Computed values

Calculations on Ca$_4$SeSF$_4$ (C2/m, No. 12) with HISS yield a calculated band gap of 4.65 eV. Calculations on K4SiGeSb4 (I222) with ωB97X (remark: doubtful: the k-points may have missed a band edge, or a crossing of bands) yield a calculated band gap of 4.98 eV.